Simulation summary

Formula, Space group, Functional, Remark, Result
MgLu2Te4, Fd-3m, r²SCAN, -, volume per atom 33.8 Å³ per atom
Ba2OTe, P4/nmm, G₀W₀@r2SCAN (with r2SCAN's spin-orbit coupling added), -, calculated Eg^dir (G0W0+SOC) 3.13 eV; calculated offset of the smallest direct gap above the band gap in G0W0 with SOC 0.00 eV
Ag3PtY4, P4/mmm, r²SCAN, -, "plasma energy ħω_p (r2SCAN) 5.09 eV; r2SCAN square-wire resistivity ρ (w = 8 nm, T = 300 K) 27.5 μΩ-cm; ρph(77 K) from Ziman's formula with r2SCAN 4.85 μΩ-cm; Drude relaxation time at 300 K (r2SCAN) 8.5 fs; temperature coefficient of the phonon-limited resistivity at 300 K in r2SCAN 0.342 % per K; ratio of the largest to the smallest principal resistivity calculated with r2SCAN 1.16"
Al3CuHf2, R-3m, r²SCAN, the magnetic order is undecided, maximum atomic magnetic moment μ_max 0.18 μ_B; saturation magnetization 0.07 T; abs(P(EF)) 17 %; energy gain of the FM state over the most stable alternative spin configuration 3 meV per magnetic atom